Calculated properties

| Formula | System | Theory | Remark | Thermodynamic threshold energy at 0 K [eV] |
|---|---|---|---|---|
| gas-phase dissociative electron attachment e⁻ + Mo(OMe) → Mo⁻ + OCH3 | - | ωB97M-V//ωB97X-D3(BJ) | not checked against measurements | 2.39 |
| gas-phase ion-pair formation e⁻ + IrMeCl3 → IrMeCl2⁺ + Cl⁻ + e⁻ | - | r2SCAN-D4//ωB97X-D3(BJ) | not checked against measurements; a ground state's spin is unsure | 8.04 |
| gas-phase dissociative ionization e⁻ + SiH3Me → SiH2Me⁺ + H + 2 e⁻ | - | ωB97M-V//ωB97X-D3(BJ) | not checked against measurements | 11.17 |
| gas-phase dissociative ionization e⁻ + SnF4(py) → SnF3(py)⁺ + F + 2 e⁻ | py: pyridine | r2SCAN-D4//ωB97X-D3(BJ) | not checked against measurements | 11.87 |
| gas-phase dissociative ionization e⁻ + TaCl3(OiPr) → TaCl2(OiPr) + Cl⁺ + 2 e⁻ | - | B2GP-PLYP-D3(BJ)//ωB97X-D3(BJ) | not checked against measurements | 17.22 |
| gas-phase dissociative electron attachment e⁻ + AsCl2(NHMe) → AsCl(NHMe)⁻ + Cl | - | PBE0-D3(BJ)//ωB97X-D3(BJ) | not checked against measurements | 2.03 |
| the gas-phase dissociative electron attachment e⁻ + MgCl(NCO) → MgCl⁻ + NCO | - | ωB97M-V//ωB97X-D3(BJ) | not checked against measurements | 3.13 |
| ion-pair production in the gas phase (e + RuCl₂(NH₂) → RuCl(NH₂)⁺ + Cl⁻ + e) | - | ωB97M-V//ωB97X-D3(BJ) | not checked against measurements | 8.01 |
| gas-phase formation of the bare P⁺ ion via e⁻ + P(OH) → P⁺ + OH + 2e⁻ | - | PBE0-D3(BJ)//ωB97X-D3(BJ) | not checked against measurements | 14.28 |
| gas-phase dissociative ionization e⁻ + TiCpMe3 → TiCpMe2⁺ + CH3 + 2 e⁻ | - | ωB97M-V//ωB97X-D3(BJ) | not checked against measurements | 9.05 |
| NbFCl₂⁻ formation by electron attachment to gas-phase NbFCl₃ with loss of a neutral chlorine atom | - | PBE0-D3(BJ)//ωB97X-D3(BJ) | not checked against measurements | 2.34 |
| gas-phase dissociative electron attachment e⁻ + B(O)Me → BMe + O⁻ | - | ωB97M-V//ωB97X-D3(BJ) | not checked against measurements | 7.76 |
| gas-phase dissociative electron attachment e⁻ + IrCp(CO)(NCMe) → Ir(CO)(NCMe)⁻ + Cp | NCMe: acetonitrile | B2GP-PLYP-D3(BJ)//ωB97X-D3(BJ) | not checked against measurements; a ground state's spin is unsure | 2.49 |
| gas-phase dissociative ionization e⁻ + ZnMe(CF3) → Zn(CF3) + CH3⁺ + 2 e⁻ | - | r2SCAN-D4//ωB97X-D3(BJ) | not checked against measurements | 13.08 |
| gas-phase dissociative ionization e⁻ + InH2(OMe) → InH(OMe)⁺ + H + 2 e⁻ | - | r2SCAN-D4//ωB97X-D3(BJ) | not checked against measurements | 9.89 |
| gas-phase dissociative electron attachment e⁻ + IrCp(NMe3) → Ir(NMe3) + Cp⁻ | - | PBE0-D3(BJ)//ωB97X-D3(BJ) | not checked against measurements | 1.77 |